Crystal & Space group & Case & Theory & Remark & Result & observed \\
\hline
TaNb$_{5}$O$_{8}$(PO$_{4}$)$_{4}$F$_{2}$ & P2$_{1}$/c, #14 & - & r2SCAN+rVV10 & - & bulk modulus 67 GPa & - \\
CsPb$_{2}$BiSe$_{2}$S$_{2}$ & R-3m, #166 & neutral Pb vacancy defect, μ_Pb at the Pb-rich limit & r2SCAN+rVV10 & - & formation energy 3.24 eV & - \\
Dy$_{3}$Al$_{5}$O$_{12}$ & Ia-3d, #230 & neutral O vacancy defect, μ_O at the O-rich limit & r2SCAN & - & formation energy 7.00 eV & - \\
Rb2Mg7Te8 & P-4m2 & - & HSE06 & - & theoretical band gap 2.58 eV & - \\
hexagonal Y$_{2}$O$_{3}$ & P-3m1, #164 & - & r2SCAN & - & formation energy -3.82 eV per atom & Y2O3 (Ia-3): formation enthalpy -1906 kJ/mol (298 K) \\
Ca$_{2}$Zr$_{3}$Ge$_{4}$ & P4$_{1}$2$_{1}$2, #92 & - & r2SCAN & the magnetic order is undecided & magnetic moment 0.03 μB per atom & - \\
K3Bi3SnS8 & R-3m & - & r2SCAN+rVV10 & - & magnetic moment 0.00 μB per atom & - \\
GdTaO$_{4}$ & P2/c, #13 & - & r2SCAN & - & formation energy -3.51 eV per atom & - \\
Sr$_{8}$CuSn$_{7}$O$_{24}$ & P-1, #2 & - & r2SCANh & - & theoretical band gap 0.81 eV & - \\
Ba$_{4}$TaN$_{4}$ & P-1, #2 & - & r2SCAN & - & magnetic moment 0.00 μB per atom & - \\
ZrTaIr$_{2}$SnSb & P-4m2, #115 & (100) surface & PBEsol & may be polar & surface energy 2.10 J/m² & - \\
rock salt HfC & Fm-3m, #225 & (100) surface, sites: 1 & RPA, on RPBE's structures & - & adsorption energy of O in the RPA -0.09 eV & - \\